According to LC-ωPBE-D3(BJ)/SMD//B3LYP-D4 with no outer waters and a literature proton hydration energy, the solution-phase equilibrium [Zr(H3SiO4)(OH)(H2O)6]²⁺ ⇌ [Zr(H3SiO4)(OH)2(H2O)3]⁺ + H⁺ + 2 H2O (solvent: water) (ligand, in any protonation state: silicate) (remark: the same calculation in ωB97M-V/SMD missed its lab check; the method's mean absolute error on like measurements is 4.1 log units) has an acid dissociation exponent at 25 °C of -5.4.

According to r²SCAN-D4/SMD//B3LYP-D4 with no outer waters and a literature proton hydration energy, the aqueous equilibrium [Au(HSO4)(OH)(H2O)2]⁺ ⇌ [Au(SO4)(OH)(H2O)2] + H⁺ (ligand, in any protonation state: sulfate) (remark: the same calculation in ωB97M-V/SMD missed its lab check; the method's mean absolute error on like measurements is 4.0 log units) has an acid dissociation exponent at 25 °C of -10.2.

At the ωB97M-V/SMD//B3LYP-D4 with 12 explicit outer waters level, the reaction [AsO2(H3SiO4)(OH)]⁻(aq) ⇌ [AsO3(H3SiO4)]²⁻(aq) + H⁺(aq) (ligand, in any protonation state: silicate) (remark: this method missed its lab check; the method's mean absolute error on like measurements is 1.6 log units) shows an acid dissociation exponent at 25 °C of 5.9 and a standard Gibbs free energy of reaction at 25 °C of 33.8 kJ mol⁻¹.

At the ωB97M-V/SMD//B3LYP-D4 with 12 explicit outer waters level, [Sn(NH2OH)(H2O)4]²⁺ = [Sn(NH2OH)(OH)(H2O)2]⁺ + H2O + H⁺ (aqueous) (ligand, in any protonation state: hydroxylamine) (remark: this method missed its lab check; the method's mean absolute error on like measurements is 1.6 log units) shows an acid dissociation exponent at 25 °C of 1.8 and a standard Gibbs free energy of reaction at 25 °C of 10.2 kJ mol⁻¹.

According to LC-ωPBE-D3(BJ)/SMD//B3LYP-D4 with no outer waters and a literature proton hydration energy, the aqueous equilibrium [Cd(C2H7NO)(H2O)4]²⁺ + H2O ⇌ [Cd(C2H7NO)(OH)(H2O)4]⁺ + H⁺ (ligand, in any protonation state: ethanolamine) (remark: the same calculation in ωB97M-V/SMD missed its lab check; the method's mean absolute error on like measurements is 4.1 log units) has an acid dissociation exponent at 25 °C of 14.2.

According to LC-ωPBE-D3(BJ)/SMD//B3LYP-D4 with no outer waters and a literature proton hydration energy, the solution-phase equilibrium [Bi(C5H7O2)(H2O)6]²⁺ ⇌ [Bi(C5H7O2)(OH)(H2O)2]⁺ + H⁺ + 3 H2O (solvent: water) (ligand, in any protonation state: acetylacetonate) (remark: the same calculation in ωB97M-V/SMD missed its lab check; the method's mean absolute error on like measurements is 4.1 log units) has an acid dissociation exponent at 25 °C of -2.0.

According to ωB97M-V/C-PCM//B3LYP-D4 with no outer waters and a literature proton hydration energy, [Bi(H3SiO4)(H2O)7]²⁺ = [Bi(H3SiO4)(OH)(H2O)5]⁺ + H2O + H⁺ (aqueous) (ligand, in any protonation state: silicate) (remark: the same calculation in ωB97M-V/SMD missed its lab check) has an acid dissociation exponent at 25 °C of -3.1.

According to LC-ωPBE-D3(BJ)/SMD//B3LYP-D4 with no outer waters and a literature proton hydration energy, the protolytic equilibrium [Mg(C3H2O4)(H2O)4] ⇌ [Mg(C3H2O4)(OH)(H2O)3]⁻ + H⁺ in aqueous medium (ligand, in any protonation state: malonate) (remark: the same calculation in ωB97M-V/SMD missed its lab check; the method's mean absolute error on like measurements is 4.1 log units) has an acid dissociation exponent at 25 °C of 17.0.